DFT results

RuCo₂Ga₃ in P4/mmm by PET-OMat-S (machine-learned potential) (remark: without LO-TO splitting) -> top zone-centre optical mode 244 1/cm
Cd₂Hg₃S₃Se₂ in Imm2 by Stillinger-Weber (force field) (remark: without LO-TO splitting) -> top zone-centre optical mode 355 1/cm
TlInZnSiTe₄ in I222, uniaxial strain ε = +1% along [100] by DFT-PBEsol -> atomic volume 28.7 Å³/atom
Hf3VAl2C2 in P3m1 by DFT-HSE06 -> atomic volume 15.3 Å³/atom
K₄Na₃AgO₄ in I4̄2m by DFT-PBEsol -> orientationally averaged electronic relative permittivity εr,∞ 3.750, orientationally averaged refractive index in the long-wavelength limit 1.936, birefringence Δn (ne − no) 0.010
CrFe₄ in I4/mmm by DFT-PBEsol -> magnetic moment 1.61 μB per atom
V₂Ir₃Ga in P4/mmm by DFT-PBEsol (remark: without LO-TO splitting) -> top zone-centre optical mode 320 1/cm
CaCd₂ZnO₄ in Imma by DFT-PBEsol -> K0 127 GPa